An In atom (bonded to 4 O and 1 H; to 6 O without the defect; 2.03 Å from the defect) at an O vacancy holding one H (charge -1; as H on metal; the missing O was bonded to 2 In and 1 Zn; nearest metals Zn at 1.4 Å, Ga at 1.5 Å, In at 2.4 Å, Zn at 2.9 Å and Zn at 3.5 Å) in InGaZnO4 (amorphous, quench rate = 3 K/ps) was studied in r2SCAN meta-GGA (remark: such values missed their lab check, which had only other elements; a learned potential made the glass; metals trap two of the electrons, and in HSE06 such forms are almost never as stable as charge +1), where its quadrupole coupling C_Q of ¹¹⁵In equals -150 MHz and its field-gradient asymmetry η equals 0.66.
Within r2SCAN meta-GGA, an In atom (bonded to 6 O; to 5 O without the defect; 2.65 Å from the defect) at interstitial H (charge -1; as a hydroxyl; nearest metals Zn at 2.6 Å, In at 2.7 Å, In at 2.8 Å, Zn at 2.9 Å and In at 3.1 Å) in indium zinc oxide (amorphous, 2 In per 1 Zn) (remark: such values missed their lab check, which had only other elements; a learned potential made the glass; it may ionize in a larger cell; metals trap two of the electrons, and in HSE06 such forms are almost never as stable as charge +1) is found to have a quadrupole coupling C_Q of ¹¹⁵In of -319 MHz and a field-gradient asymmetry η of 0.34.
Within HSE06 on r2SCAN geometries, an In atom (bonded to 6 O; 3.13 Å from the defect) at interstitial H (charge -1; as a hydroxyl; nearest metals Zn at 2.3 Å, Zn at 2.3 Å, Zn at 2.5 Å, In at 2.7 Å and In at 3.1 Å) in a-InGaZnO (In:Ga:Zn = 4:2:3) (remark: such values missed their lab check, which had only other elements; a learned potential made the glass; it may ionize in a larger cell; metals trap two of the electrons, and in HSE06 such forms are almost never as stable as charge +1) is found to have a quadrupole coupling C_Q of ¹¹⁵In of 224 MHz.
An In atom (bonded to 5 O at 1.97 to 2.65 Å) in a-InGaZnO (In:Ga:Zn = 2:2:1) (defect-free, quenched sample 7) was studied in r2SCAN meta-GGA (remark: such values missed their lab check, which had only other elements; a learned potential made the glass), where its quadrupole coupling C_Q of ¹¹⁵In equals -356 MHz and its field-gradient asymmetry η equals 0.64.
An In atom (bonded to 6 O at 2.11 to 2.34 Å) in amorphous In-Ga oxide (In:Ga = 2:1) (defect-free, quenched sample 1) was studied in r2SCAN meta-GGA (remark: such values missed their lab check, which had only other elements; a learned potential made the glass), where its quadrupole coupling C_Q of ¹¹⁵In equals -93 MHz and its field-gradient asymmetry η equals 0.82.
Within HSE06 on r2SCAN geometries, an In atom (bonded to 5 O; 3.44 Å from the defect) at an O vacancy (charge 0; the missing O was bonded to 4 Zn; nearest metals Zn at 1.7 Å, Zn at 1.9 Å, Zn at 1.9 Å, Zn at 3.0 Å and In at 3.4 Å) in a-InGaZnO (In:Ga:Zn = 1:1:4) (remark: such values missed their lab check, which had only other elements; a learned potential made the glass) is found to have a quadrupole coupling C_Q of ¹¹⁵In of 222 MHz.
An In atom (bonded to 6 O; 3.47 Å from the defect) at interstitial H (charge -1; as H on metal; nearest metals Zn at 1.7 Å, Zn at 1.7 Å, In at 2.7 Å, In at 3.2 Å and Zn at 3.4 Å) in a-InGaZnO (In:Ga:Zn = 2:1:2) was studied in r2SCAN meta-GGA (remark: such values missed their lab check, which had only other elements; a learned potential made the glass; usually not the lowest form at this charge), where its quadrupole coupling C_Q of ¹¹⁵In equals -228 MHz and its field-gradient asymmetry η equals 0.71.
Within r2SCAN meta-GGA, an In atom (bonded to 6 O at 2.11 to 2.41 Å) in a-InGaZnO (In:Ga:Zn = 1:3:2) (defect-free, quenched sample 5) (remark: such values missed their lab check, which had only other elements; a learned potential made the glass) is found to have a quadrupole coupling C_Q of ¹¹⁵In of 214 MHz and a field-gradient asymmetry η of 0.67.
Within HSE06 on r2SCAN geometries, an In atom (with a share of the trapped electrons; neighbours O at 2.16, 2.17, 2.18, 2.23 and 2.33 Å; nearest metal In at 3.15 Å; 2.03 Å from the defect) at an O vacancy (charge 0; the missing O was bonded to 3 In; nearest metals In at 1.9 Å, In at 2.0 Å, In at 2.3 Å, In at 3.5 Å and In at 3.8 Å) in a-InGaZnO (In:Ga:Zn = 10:1:1) (remark: such values missed their lab check, which had only other elements; a learned potential made the glass; it may ionize in a larger cell) is found to have a quadrupole coupling C_Q of ¹¹⁵In of 71 MHz and a field-gradient asymmetry η of 0.70.
Within HSE06 on r2SCAN geometries, an In atom (bonded to 5 O; 3.12 Å from the defect) at interstitial H (charge -1; as a hydroxyl; nearest metals Ga at 2.4 Å, Ga at 2.5 Å, In at 2.6 Å, Zn at 3.0 Å and In at 3.1 Å) in a-InGaZnO (In:Ga:Zn = 5:1:3) (remark: such values missed their lab check, which had only other elements; a learned potential made the glass; it may ionize in a larger cell; metals trap two of the electrons, and in HSE06 such forms are almost never as stable as charge +1; includes a lasting rearrangement of the glass) is found to have a quadrupole coupling C_Q of ¹¹⁵In of -243 MHz.
An In atom (bonded to 5 O at 2.05 to 2.26 Å) (the lower in coupling of 2 such) in a-InGaZnO (In:Ga:Zn = 2:1:1) (defect-free, quenched sample 3) was studied in r2SCAN meta-GGA (remark: such values missed their lab check, which had only other elements; a learned potential made the glass), where its quadrupole coupling C_Q of ¹¹⁵In equals 174 MHz and its field-gradient asymmetry η equals 0.39.
Within LAK on r2SCAN geometries, an In atom (bonded to 6 O; 3.07 Å from the defect) at an O vacancy holding two H (charge +2; as one H on metal and a hydroxyl; the missing O was bonded to 2 In, 1 Ga and 1 Zn; nearest metals Ga at 1.9 Å, Zn at 2.4 Å, In at 2.7 Å, In at 3.0 Å and In at 3.7 Å) in a-InGaZnO (In:Ga:Zn = 3:2:1) (remark: such values missed their lab check, which had only other elements; a learned potential made the glass; the sign means little, as η is near 1) is found to have a quadrupole coupling C_Q of ¹¹⁵In of 292 MHz.
Within r2SCAN with semicore states, an In atom (bonded to 6 O at 2.06 to 2.55 Å) in amorphous In-Ga oxide (In:Ga = 3:1) (defect-free, quenched sample 3) (remark: such values missed their lab check, which had only other elements; a learned potential made the glass) is found to have a quadrupole coupling C_Q of ¹¹⁵In of -345 MHz.
Within HSE06 on r2SCAN geometries, an In atom (bonded to 6 O; 2.80 Å from the defect) at an O vacancy holding one H (charge -1; as H on metal; the missing O was bonded to 3 In and 1 Ga; nearest metals Ga at 1.4 Å, In at 2.0 Å, In at 2.5 Å, In at 3.6 Å and Ga at 3.9 Å) in amorphous In-Ga-Zn oxide (In:Ga:Zn = 3:1:1) (remark: such values missed their lab check, which had only other elements; a learned potential made the glass; metals trap two of the electrons, and in HSE06 such forms are almost never as stable as charge +1) is found to have a quadrupole coupling C_Q of ¹¹⁵In of 164 MHz.
An In atom (bonded to 6 O; 3.94 Å from the defect) at interstitial H (charge -1; as H on metal; nearest metals Zn at 1.6 Å, Zn at 1.9 Å, Zn at 2.8 Å, Zn at 3.0 Å and In at 3.1 Å) in a-InGaZnO (In:Ga:Zn = 2:1:3) was studied in HSE06 on r2SCAN geometries (remark: such values missed their lab check, which had only other elements; a learned potential made the glass; the structure isn't a minimum in HSE06; usually not the lowest form at this charge), where its quadrupole coupling C_Q of ¹¹⁵In equals 207 MHz.
An In atom (bonded to 6 O; 3.69 Å from the defect) at interstitial H (charge +1; as a hydroxyl; nearest metals Ga at 2.5 Å, Ga at 2.5 Å, Ga at 2.7 Å, Ga at 2.7 Å and Ga at 2.8 Å) in a-InGaZnO (In:Ga:Zn = 1:4:1) was studied in HSE06 on r2SCAN geometries (remark: such values missed their lab check, which had only other elements; a learned potential made the glass), where its quadrupole coupling C_Q of ¹¹⁵In equals 251 MHz.
Within LAK on r2SCAN geometries, an In atom (bonded to 6 O; 3.14 Å from the defect) at interstitial H (charge -1; as a hydroxyl; nearest metals Ga at 2.5 Å, In at 2.7 Å, Ga at 2.8 Å, In at 3.1 Å and Ga at 3.3 Å) in amorphous In-Ga oxide (In:Ga = 1:1) (remark: such values missed their lab check, which had only other elements; a learned potential made the glass; it may ionize in a larger cell; metals trap two of the electrons, and in HSE06 such forms are almost never as stable as charge +1; includes a lasting rearrangement of the glass) is found to have a quadrupole coupling C_Q of ¹¹⁵In of 242 MHz.
An In atom (bonded to 5 O; 2.87 Å from the defect) at interstitial H (charge -1; as H on metal; nearest metals Zn at 1.7 Å, Zn at 1.7 Å, Zn at 2.7 Å, In at 2.9 Å and Zn at 3.0 Å) in a-InGaZnO (In:Ga:Zn = 1:1:2) was studied in r2SCAN meta-GGA (remark: such values missed their lab check, which had only other elements; a learned potential made the glass; usually not the lowest form at this charge), where its quadrupole coupling C_Q of ¹¹⁵In equals -186 MHz and its field-gradient asymmetry η equals 0.16.
Within LAK on r2SCAN geometries, an In atom (bonded to 5 O; to 6 O without the defect; 2.53 Å from the defect) at an O vacancy holding one H (charge +1; as H on metal; the missing O was bonded to 4 In; nearest metals In at 2.1 Å, In at 2.1 Å, In at 2.4 Å, In at 2.5 Å and In at 3.6 Å) in indium zinc oxide (amorphous, 1 In per 1 Zn) (remark: such values missed their lab check, which had only other elements; a learned potential made the glass) is found to have a quadrupole coupling C_Q of ¹¹⁵In of -236 MHz.
An In atom (bonded to 6 O at 2.08 to 2.28 Å) in amorphous In2O3 (defect-free, quenched sample 2) was studied in r2SCAN with semicore states (remark: such values missed their lab check, which had only other elements; a learned potential made the glass), where its quadrupole coupling C_Q of ¹¹⁵In equals 206 MHz.
An In atom (bonded to 5 O at 2.08 to 2.28 Å) in amorphous In-Ga-Zn oxide (In:Ga:Zn = 1:2:1) (defect-free, quenched sample 1) was studied in LAK on r2SCAN geometries (remark: such values missed their lab check, which had only other elements; a learned potential made the glass), where its quadrupole coupling C_Q of ¹¹⁵In equals 222 MHz.
An In atom (bonded to 5 O at 2.08 to 2.32 Å) in a-InGaZnO (In:Ga:Zn = 3:1:2) (defect-free, quenched sample 2) was studied in r2SCAN with semicore states (remark: such values missed their lab check, which had only other elements; a learned potential made the glass), where its quadrupole coupling C_Q of ¹¹⁵In equals 427 MHz.
Within LAK on r2SCAN geometries, an In atom (bonded to 6 O; 2.23 Å from the defect) at an O vacancy (charge +2; the missing O was bonded to 3 In and 1 Ga; nearest metals In at 2.2 Å, In at 2.3 Å, In at 2.4 Å, Ga at 2.4 Å and In at 3.1 Å) in amorphous In-Ga-Zn oxide (In:Ga:Zn = 4:1:1) (remark: such values missed their lab check, which had only other elements; a learned potential made the glass) is found to have a quadrupole coupling C_Q of ¹¹⁵In of -222 MHz.
Within HSE06 on r2SCAN geometries, an In atom (bonded to 6 O; 3.90 Å from the defect) at an O vacancy holding two H (charge +2; as one H on metal and a hydroxyl; the missing O was bonded to 4 In and 1 Zn; nearest metals Zn at 2.0 Å, In at 2.3 Å, In at 2.6 Å, In at 2.7 Å and In at 2.8 Å) in indium zinc oxide (amorphous, 5 In per 1 Zn) (remark: such values missed their lab check, which had only other elements; a learned potential made the glass) is found to have a quadrupole coupling C_Q of ¹¹⁵In of -172 MHz.
An In atom (bonded to 5 O; to 6 O without the defect; 3.26 Å from the defect) at interstitial H (charge -1; as a hydroxyl; nearest metals Zn at 2.3 Å, Zn at 2.4 Å, Zn at 2.8 Å, Zn at 2.8 Å and In at 2.8 Å) in a-InGaZnO (In:Ga:Zn = 5:1:6) was studied in LAK on r2SCAN geometries (remark: such values missed their lab check, which had only other elements; a learned potential made the glass; it may ionize in a larger cell; metals trap two of the electrons, and in HSE06 such forms are almost never as stable as charge +1; includes a lasting rearrangement of the glass), where its quadrupole coupling C_Q of ¹¹⁵In equals 286 MHz.